{"compound": "Ca3In2As4", "space_group": "Pnnm", "system": "(110) surface, ending in As over In, Ca and As", "method": "r2SCAN+rVV10", "tensile surface stress averaged over directions [N/m]": 0.1}
{"compound": "alpha-alumina", "space_group": "R-3c, No. 167", "system": "Al self-interstitial", "method": "DFT-HSE06", "transition level above valence band (+3/+1) [eV]": 6.53, "transition level below conduction band (+3/+1) [eV]": 1.56}
{"compound": "zinc-blende boron arsenide", "system": "As vacancy defect paired with C replacing As", "method": "DFT-r2SCAN", "remark": "C_As–v_As(0) can rearrange into a lower defect; v_As(+1) can rearrange into a lower defect", "binding energy (positive if they attract) (C_As(-1) + v_As(+1) → C_As–v_As(0)) [eV]": 0.84}
{"compound": "Ba2Cd(BO3)2", "space_group": "C2/m", "system": "(20-1) surface, ending in O over B, from the bulk band edges", "method": "DFT-HSE06", "ionization energy [eV]": 7.01}
{"compound": "AuIn2", "space_group": "Fm-3m", "system": "neutral Au vacancy, Au-rich", "method": "DFT-r2SCAN", "formation energy [eV]": 1.28}
{"compound": "trigonal Te", "space_group": "P3121", "system": "(10-10) surface, ending in Te over Te and Te", "method": "r2SCAN+rVV10", "outer atoms move out from slab middle (Te) [Å]": -0.03}
{"compound": "BeTeSe (Se content 63.1%)", "space_group": "F-43m, No. 216", "system": "random solid solution", "method": "DFT-r2SCAN", "volume [Å³/atom]": 19.1}
{"compound": "rhombohedral BiAlO3", "space_group": "R3c", "system": "Pb on Bi's site", "method": "r2SCAN with HSE06 band edges", "remark": "further charges may be stable", "transition level above valence band (+1/-1) [eV]": 1.22, "transition level below conduction band (+1/-1) [eV]": 2.92}
{"compound": "alpha-beryllium oxide", "system": "O vacancy defect paired with a Be vacancy defect", "method": "PBE0", "binding energy (positive if they attract) (v_Be(0) + v_O(+2) → v_Be–v_O(+2)) [eV]": 1.58, "binding energy (positive if they attract) (v_Be(-1) + v_O(+2) → v_Be–v_O(+1)) [eV]": 2.69, "binding energy (positive if they attract) (v_Be(-2) + v_O(+2) → v_Be–v_O(0)) [eV]": 3.75, "binding energy (positive if they attract) (v_Be(-2) + v_O(+1) → v_Be–v_O(-1)) [eV]": 2.25, "binding energy (positive if they attract) (v_Be(-2) + v_O(0) → v_Be–v_O(-2)) [eV]": 0.46}
{"compound": "distorted infinite-layer CaFeO2(001) slab", "system": "terminated by Ca over 2 O", "method": "r2SCAN+U", "moment within spheres of topmost atoms (Fe) [μB]": 3.33}
{"compound": "ordered Mg0.5Cd0.5GeAs2(001) slab", "space_group": "I-4, No. 82", "system": "terminated by half a layer of As over MgGe, from the bulk band edges", "method": "DFT-HSE06", "ionization energy [eV]": 5.41}
{"compound": "Cu2CdGeTeS3", "space_group": "Cm, No. 8", "system": "In replacing Cd", "method": "r2SCAN with HSE06 band edges", "transition level above valence band (+1/0) [eV]": 1.19, "transition level below conduction band (+1/0) [eV]": 0.01}